Calculations on the reaction O-[C3H9Si]* + HfCp(OMe)3 → O-Hf(C5H5)(OMe)2* + [C3H9Si]OMe (HfCp(OMe)3 = (cyclopentadienyl)trimethoxohafnium) at a full inhibitor layer of (dimethylamino)trimethylsilane (bound by SiMe3(NMe2) + H* → SiC3H9* + C2H7N; 2.5 per nm²) on amorphous HfO2 with 6.7 OH per nm² (1.19 nm² cell, gas at 10 Pa) with transition-state theory on r2SCAN+rVV10 (remark: not checked against measurements; from a constrained structure, not a true saddle; one patch of a glass that a learned potential made; the separated products may be too high; with estimated vibrations) yield a log10(net TOF / s⁻¹) at 150 °C, without competing reactions of -12.1, a log10(net TOF / s⁻¹) at 250 °C, without competing reactions of -11.2 and a log10(net TOF / s⁻¹) at 350 °C, without competing reactions of -10.6.